Simulation summary

CaP (P-62m), Pb substituting for P (site 1 of 2), 1 in 18 / r2SCAN / a-axis length 7.692 angstrom / lattice parameter c 5.784 angstrom / d_avg (doped site to nearest atom) 2.593 angstrom / change in average atomic volume 2.481 %
Ag4Al7 (C2/m) / LDA / density of states within about 0.4 eV of the Fermi energy 0.316 states/eV per atom
MnCo2Al (Fm-3m), Si substituting for Al, 1 in 8 / r2SCAN / density of states within about 0.4 eV of the Fermi energy 0.628 states/eV per atom / electron spin polarization in an energy window around EF 33.79 % / total spin moment per cell 33.61 μ_B / highest spin moment of any atom 3.058 μ_B
ordered Sn0.3125Ge0.3125Si0.375 (P1) / HSE06 / calculated gap between the highest occupied and lowest unoccupied levels 0.023 eV
Cu3Au-type TiPt3, substitutional zirconium on the platinum site, 3.7% Zr / HSE12s / density of states within about 0.4 eV of the Fermi energy 0.376 states/eV per atom
Zr2InGa2 (P4/mbm), substitutional lead on the gallium site, 1 in 12 / LDA / density of states within about 0.4 eV of the Fermi energy 0.538 states/eV per atom
InBiSe2 (10-10) (R-3m), 8.5 Å film / PBEsol / average nearest-neighbor distance 2.820 angstrom / slab thickness between the outermost nuclei 7.479 angstrom / minimum interatomic distance 2.738 angstrom
Ba2AuZn3 (Fmmm), substitutional copper on the gold site, 1 in 4 / PBEsol / substitution energy 1.38 eV